Computed values

When the Si_2Ge≡Ge• dangling bond with added Cl, near the SiO2/relaxed Si0.75Ge0.25(001) interface (Si0.75Ge0.25 side of interface 1, d = 0.9 Å) is calculated with r2SCAN meta-GGA (remark: one site in one model; the site was built around H, so may be tight; a lower structure may be missing; not checked against measurements), the energy released on binding a free Cl atom, with the defect in charge state 0 both before and after is 3.44 eV, the binding energy with respect to free atomic chlorine (positive if favorable) for a Fermi level at the Si0.75Ge0.25 valence band edge is 3.44 eV, the E_b vs. free Cl atom (E_F = E_v + E_g/2 in Si0.75Ge0.25, > 0 if bound) is 3.36 eV and the Cl removal energy referenced to the free atom at E_F = E_v + E_g of Si0.75Ge0.25 (positive if bound) is 3.03 eV.